DFT (PBEsol) gives NaReN2F (P4/mmm) a G of 87 GPa and a modulus of elasticity in tension of 225 GPa. DFT (LDA) gives AuScHf2N2 (P63/mmc) a G of 109 GPa and a modulus of elasticity in tension of 279 GPa. DFT (r2SCAN) gives SnPtNd (P-62m) a G of 53 GPa and a modulus of elasticity in tension of 138 GPa. DFT (PBEsol) gives Fe<sub>3</sub>Hf<sub>2</sub>Si (P6<sub>3</sub>/mmc) a G of 110 GPa and a modulus of elasticity in tension of 279 GPa. r²SCAN+D4 gives SbSeBr (P-3m1) a G of 12 GPa and a modulus of elasticity in tension of 31 GPa. r²SCAN+rVV10 gives CsLa2AgSe4 (Cmcm) a G of 21 GPa and a modulus of elasticity in tension of 53 GPa. r²SCAN+rVV10 predicts that Ni3ZnC (Pm-3m) has a G of 63 GPa and a modulus of elasticity in tension of 171 GPa. DFT (r2SCAN) gives PbGa<sub>16</sub>Y<sub>7</sub> (P6/mmm) a G of 50 GPa and a modulus of elasticity in tension of 124 GPa. DFT (r2SCAN) gives Ti<sub>2</sub>Pt<sub>2</sub>Li<sub>2</sub>O<sub>9</sub> (P-3c1) a G of 49 GPa. DFT (PBEsol) gives Tm4GaTe3 (P2/c) a G of 37 GPa and a modulus of elasticity in tension of 93 GPa. r²SCAN+rVV10 gives Co<sub>3</sub>TlS<sub>5</sub> (P2<sub>1</sub>/m) a G of 37 GPa and a modulus of elasticity in tension of 98 GPa. r²SCAN+rVV10 predicts that InPt<sub>2</sub>Rb<sub>2</sub> (Immm) has a G of 19 GPa and a modulus of elasticity in tension of 51 GPa.